First-principles data

With DD-PBE0 on HSE06 geometries, we obtain for Y on Al's site next to a vacancy of Al in wurtzite AlN (space group P63mc) (charge -1, spin 1, about Cs symmetry, nucleus: Al with 4 N at 1.86 to 1.89 Å, 1.86 Å from the atom with the most spin, mean of 2 alike) a quadrupole coupling eQVzz/h of ²⁷Al of 3.38 MHz and a net spin on the atom (in its Voronoi cell) of -0.003 electrons.